compound; space group; system; functional; remark; result
Y₃C₂Cl₂; R3̄m; spin-orbit: if heavy; r2SCAN; -; "logarithmic average phonon frequency ω_log in r2SCAN, including any spin-orbit correction 27.1 meV; λ⟨ω²⟩ (r2SCAN, with any SOC correction) 403 meV²"
Sc₂PbO₄; Pnma; -; B3LYP; -; "ε∞ 5.18; min. optical phonon freq. (Γ point) 13 cm^-1; highest zone-centre vibrational frequency including the LO shift 625 cm^-1"
CrAlMgO₄ spinel; Imma; temperature: 600; r²SCAN+U; without scattering by spins; "lattice thermal conductivity along the most conductive direction at 600 K (BTE, r2SCAN+U) 18.14 W/(m K); directionally averaged isotopically pure lattice thermal conductivity κ_lat at 600 K from the Boltzmann transport equation with r²SCAN+U 17.66 W/(m K); BTE-calculated LTC along the a axis at 600 K using r2SCAN+U 16.40 W/(m K); r2SCAN+U phonon thermal conductivity in the b direction at 600 K from the Boltzmann transport equation 18.10 W/(m K); κph ∥ c (600 K, BTE, r2SCAN with Hubbard U) 18.14 W/(m K)"
CuZn2AlS4; I-4; -; r2SCAN; -; theoretical direct gap Eg^dir 2.18 eV